| formula | symmetry | theory | elastic Debye temperature [K] |
|---|---|---|---|
| orthorhombic Co2NiCuAl4 | No. 25 | HSE06 | 602.6 |